Simulation summary

Compound  Method  Remark  Forward activation barrier from the adsorbed reactant [eV]
Ru–CH₃C(CH)C(CH₂)CH₃ bond cleavage in Ru(CH₃C(CH)C(CH₂)CH₃)(CO)₃*, yielding Ru(CO)₃* and CH₃C(CH)C(CH₂)CH₃*, on Ru(10-15)  optB88-vdW//rev-vdW-DF2  the same calculation in rev-vdW-DF2 missed its lab check  0.45